First-principles data

[r2SCAN] rhombohedral Ca₂Pd₃Ge (R-3m): ρ = 6.99 g/cm^3, decomposition energy ΔEd (compound minus competing phases) = -17 meV atom⁻¹, cohesive energy of the solid = 4.20 eV per atom, D(EF) = 0.27 per eV per atom
[r2SCAN] tetragonal Ba₃In₂O₅Cl₂ (I4/mmm): ρ = 5.79 g/cm^3, decomposition energy ΔEd (compound minus competing phases) = -4 meV atom⁻¹, cohesive energy of the solid = 4.83 eV per atom
[r2SCAN+rVV10] trigonal Mg₂GaTe₂I₃ (P3m1): ρ = 4.78 g/cm^3, cohesive energy of the solid = 2.93 eV per atom
[r2SCAN] zircon-type ScPO₄: ρ = 3.69 g/cm^3, decomposition energy ΔEd (compound minus competing phases) = -152 meV atom⁻¹, cohesive energy of the solid = 6.29 eV per atom [measured: density = 3.7 g/cm³ (tetragonal)]
[r2SCAN] tetragonal Ca₂Y₃As₃ (I4/mmm): ρ = 3.96 g/cm^3, cohesive energy of the solid = 4.46 eV per atom
[r2SCAN] cubic CsBF₄ (F-43m): ρ = 3.25 g/cm^3, decomposition energy ΔEd (compound minus competing phases) = 17 meV atom⁻¹, cohesive energy of the solid = 4.98 eV per atom [measured: CsBF4 (barite type, Pnma): density = 3.305 g/cm³]
[r2SCAN] CsCl-type SnTe: ρ = 6.99 g/cm^3, decomposition energy ΔEd (compound minus competing phases) = 314 meV atom⁻¹, cohesive energy of the solid = 2.72 eV per atom, D(EF) = 0.69 per eV per atom [measured: SnTe (Fm-3m): cohesive energy = 568 kJ/mol (heats of formation); SnTe (rock salt, Fm-3m): density = 6.44 g/cm³ (300 K)]
[r2SCAN+rVV10] Hf3N2S (P63/mmc): ρ = 12.51 g/cm^3, decomposition energy ΔEd (compound minus competing phases) = 113 meV atom⁻¹, cohesive energy of the solid = 7.26 eV per atom, D(EF) = 0.21 per eV per atom
[r2SCAN] tetragonal SrMg₂WN₄ (I-42m): ρ = 5.61 g/cm^3, decomposition energy ΔEd (compound minus competing phases) = 50 meV atom⁻¹, cohesive energy of the solid = 5.10 eV per atom
[r2SCAN+rVV10] Cs2GeI2Br2 (Fmm2): ρ = 4.28 g/cm^3, decomposition energy ΔEd (compound minus competing phases) = -8 meV atom⁻¹, cohesive energy of the solid = 2.98 eV per atom
[r2SCAN+rVV10] SrAl2Si2 (P-3m1): ρ = 2.92 g/cm^3, decomposition energy ΔEd (compound minus competing phases) = -57 meV atom⁻¹, cohesive energy of the solid = 4.17 eV per atom, D(EF) = 0.09 per eV per atom
[r2SCAN+rVV10] KBaCePaO6 (F-43m): ρ = 6.30 g/cm^3, decomposition energy ΔEd (compound minus competing phases) = 18 meV atom⁻¹, cohesive energy of the solid = 6.56 eV per atom
[r2SCAN] tetragonal La₂PoO₂ (I4/mmm): ρ = 7.44 g/cm^3, decomposition energy ΔEd (compound minus competing phases) = -226 meV atom⁻¹, cohesive energy of the solid = 6.35 eV per atom
[r2SCAN+rVV10] tetragonal Na₂Li₄S₃ (I4/mmm): ρ = 1.89 g/cm^3, decomposition energy ΔEd (compound minus competing phases) = 2 meV atom⁻¹, cohesive energy of the solid = 3.44 eV per atom
[r2SCAN] Na3H2 (Pm-3m): ρ = 1.19 g/cm^3, decomposition energy ΔEd (compound minus competing phases) = 432 meV atom⁻¹, cohesive energy of the solid = 1.38 eV per atom, D(EF) = 0.32 per eV per atom
[PBEsol] cubic CaTe₃ (Im-3m): ρ = 5.52 g/cm^3, D(EF) = 0.32 per eV per atom
[r2SCAN+rVV10] hexagonal PbSnF₂ (P6₃/mmc): ρ = 6.02 g/cm^3, decomposition energy ΔEd (compound minus competing phases) = 385 meV atom⁻¹, cohesive energy of the solid = 3.64 eV per atom, D(EF) = 0.04 per eV per atom
[r2SCAN] rhombohedral Lu₂NbMoC₄ (R-3m): ρ = 10.00 g/cm^3, decomposition energy ΔEd (compound minus competing phases) = 46 meV atom⁻¹, cohesive energy of the solid = 6.91 eV per atom, D(EF) = 0.35 per eV per atom
[r2SCAN] cubic NiCd₄ (Im-3m): ρ = 7.73 g/cm^3, decomposition energy ΔEd (compound minus competing phases) = 17 meV atom⁻¹, cohesive energy of the solid = 1.80 eV per atom, D(EF) = 0.31 per eV per atom
[r2SCAN+rVV10] orthorhombic KLuZnPo₃ (Cmcm): ρ = 7.46 g/cm^3, decomposition energy ΔEd (compound minus competing phases) = -10 meV atom⁻¹, cohesive energy of the solid = 3.38 eV per atom
[r2SCAN] Ba2PtBi4 (Amm2): ρ = 9.07 g/cm^3, decomposition energy ΔEd (compound minus competing phases) = 39 meV atom⁻¹, cohesive energy of the solid = 3.43 eV per atom, D(EF) = 0.45 per eV per atom
[r2SCAN] tetragonal VCrH₃ (P4/nmm): ρ = 4.66 g/cm^3, decomposition energy ΔEd (compound minus competing phases) = 32 meV atom⁻¹, cohesive energy of the solid = 3.18 eV per atom, D(EF) = 0.10 per eV per atom
[r2SCAN+rVV10] rutile CrO₂ (P4₂/mnm): ρ = 4.97 g/cm^3, cohesive energy of the solid = 5.39 eV per atom, D(EF) = 0.14 per eV per atom [measured: density = 4.89 g/cm³ (rutile, X-ray density), cohesive energy = 5.16 eV per atom]
[r2SCAN+rVV10] orthorhombic RbCaICl₂ (Cmcm): ρ = 3.28 g/cm^3, cohesive energy of the solid = 3.75 eV per atom
[r2SCAN] rhombohedral CaGeTe₂ (R-3m), nonmagnetic calculation: ρ = 5.10 g/cm^3, cohesive energy of the solid = 3.51 eV per atom
[r2SCAN+rVV10] MoSb2O6 (Fmm2): ρ = 5.75 g/cm^3, decomposition energy ΔEd (compound minus competing phases) = 10 meV atom⁻¹, cohesive energy of the solid = 4.95 eV per atom
[PBEsol] trigonal YAuSiH (P3m1): ρ = 8.70 g/cm^3, D(EF) = 0.40 per eV per atom
[r2SCAN+rVV10] 1T-TiSeS (P3m1): ρ = 4.25 g/cm^3, decomposition energy ΔEd (compound minus competing phases) = -4 meV atom⁻¹, cohesive energy of the solid = 4.98 eV per atom
[r2SCAN+rVV10] KCaBi (P4/nmm): ρ = 3.99 g/cm^3, decomposition energy ΔEd (compound minus competing phases) = 9 meV atom⁻¹, cohesive energy of the solid = 2.76 eV per atom
[r2SCAN+rVV10] monoclinic CsGeICl₂ (Cm): ρ = 3.78 g/cm^3, decomposition energy ΔEd (compound minus competing phases) = 20 meV atom⁻¹, cohesive energy of the solid = 3.14 eV per atom
[r2SCAN] cubic Li₂ScTl (Fm-3m): ρ = 6.14 g/cm^3, decomposition energy ΔEd (compound minus competing phases) = 29 meV atom⁻¹, cohesive energy of the solid = 2.57 eV per atom, D(EF) = 0.22 per eV per atom
[r2SCAN] tetragonal SrAl₂O₄ (I422): ρ = 3.54 g/cm^3, decomposition energy ΔEd (compound minus competing phases) = 241 meV atom⁻¹, cohesive energy of the solid = 5.99 eV per atom